DFT results

We ran PBEsol on monoclinic (P21/c) ZrO2 with S on 3.12% of the anion sites (Zr32O62S2 cell at its equilibrium lattice parameters) (remark: not checked against measurements) and found that its min(a_pc, b_pc, c_pc) is 5.139 Å, its intermediate pseudocubic lattice constant is 5.247 Å and its largest pseudocubic lattice parameter is 5.271 Å. When Gd,F-codoped monoclinic ZrO2 (P21/c) with Gd on 12.5% of cation sites and F on 6.25% of anion sites (relaxed lattice parameters and positions (zero stress), one Zr28Gd4O60F4 SQS, no configurational averaging) is calculated with r²SCAN (remark: not checked against measurements), the min(a_pc, b_pc, c_pc) is 5.225 Å, the intermediate pseudocubic lattice constant is 5.252 Å and the largest pseudocubic lattice parameter is 5.387 Å. When Y-doped antipolar orthorhombic Pbca Hf0.5Zr0.5O2 with 6.25% Y on the cation sites and 1.56% charge-compensating O vacancies on the O sites (in-plane lattice fixed to the polar phase's (111) plane at 0% biaxial strain, most stable orientation of this phase, one Hf15Zr15Y2O63 special quasirandom structure) is calculated with PBEsol (remark: not checked against measurements), the min(a_pc, b_pc, c_pc) is 5.028 Å, the intermediate pseudocubic lattice constant is 5.089 Å and the largest pseudocubic lattice parameter is 5.244 Å. We ran r²SCAN on P21/c ZrO2 with 12.5% Si on the cation sublattice in a layered arrangement that sequentially fills neighboring cation planes normal to the polar-phase a axis (Zr28Si4O64 cell at its equilibrium lattice parameters) (remark: not checked against measurements) and found that its min(a_pc, b_pc, c_pc) is 5.112 Å, its intermediate pseudocubic lattice constant is 5.160 Å and its largest pseudocubic lattice parameter is 5.328 Å. We ran HSE06 on monoclinic (P21/c) HfO2 with Zr on 75% of the cation sites, with the dopants filling adjacent cation planes in turn, normal to the polar phase's b axis (stress-free, Zr24Hf8O64 cell) and found that its min(a_pc, b_pc, c_pc) is 5.144 Å, its intermediate pseudocubic lattice constant is 5.191 Å and its largest pseudocubic lattice parameter is 5.318 Å. When (Zn, Mo)-codoped t-ZrO2 (P42/nmc) with dopants on 3.12% and 3.12% of cation sites, respectively (relaxed lattice parameters and positions (zero stress), one Zr30ZnMoO64 SQS, no configurational averaging) is calculated with LDA (remark: not checked against measurements), the min(a_pc, b_pc, c_pc) is 5.030 Å, the intermediate pseudocubic lattice constant is 5.034 Å and the largest pseudocubic lattice parameter is 5.110 Å. When antipolar orthorhombic (Pbca) HfO2 with Ba on 3.12% of the cation sites and compensating vacancies on 1.56% of the O sites (clamped to the polar phase's (111) plane at +2% biaxial strain, in its own lowest orientation, one quasi-random Hf31BaO63 cell) is calculated with r2SCAN+rVV10 (remark: not checked against measurements), the min(a_pc, b_pc, c_pc) is 5.059 Å, the intermediate pseudocubic lattice constant is 5.116 Å and the largest pseudocubic lattice parameter is 5.291 Å. We ran r2SCAN+rVV10 on Gd,F-codoped monoclinic ZrO2 (P21/c) with Gd on 3.12% of cation sites and F on 1.56% of anion sites (relaxed lattice parameters and positions (zero stress), one Zr31GdO63F SQS, no configurational averaging) (remark: not checked against measurements) and found that its min(a_pc, b_pc, c_pc) is 5.143 Å, its intermediate pseudocubic lattice constant is 5.240 Å and its largest pseudocubic lattice parameter is 5.302 Å.